Within EAM (force field), Ti2Pd3 [C2/m] is found to have a lowest optical phonon at the zone centre (negative if imaginary) of 117.6 cm⁻¹.
orthorhombic Ag3Sn (-1.5% uniaxial strain along [010]) was studied in PET-MAD-S 1.6 (machine-learned potential), where its lowest optical phonon at the zone centre (negative if imaginary) equals 53.46 cm⁻¹.
WCu5 [C2/m] was studied in r2SCAN meta-GGA, where its lowest optical phonon at the zone centre (negative if imaginary) equals 29.76 cm⁻¹.
Nb3B4 [Immm, no. 71] was studied in DFT (PBEsol), where its lowest optical phonon at the zone centre (negative if imaginary) equals 199.7 cm⁻¹.
Ti4IrAg [P4/mmm] was studied in DFT (PBEsol), where its lowest optical phonon at the zone centre (negative if imaginary) equals 86.97 cm⁻¹.
HgTe [F-43m] (+2% uniaxial strain along [111]) was studied in SG4, where its lowest optical phonon at the zone centre (negative if imaginary) equals 106.2 cm⁻¹.
Within DFT (PBEsol), Ti6AuTe2 [P-62m, no. 189] is found to have a lowest optical phonon at the zone centre (negative if imaginary) of 75.27 cm⁻¹, a resistivity from phonons at 300 K (in the basal plane) of 241.7 μΩ cm, a resistivity from phonons at 300 K (along c) of 25.01 μΩ cm, an electron-phonon coupling constant λ of 0.278 and an electrons' mean free path at 300 K of 3.934 nm.
Within HISS, KNa2BiBr6 [R3, no. 146] (+0.8% biaxial strain in the (0001) plane) is found to have a lowest optical phonon at the zone centre (negative if imaginary) of 43.73 cm⁻¹.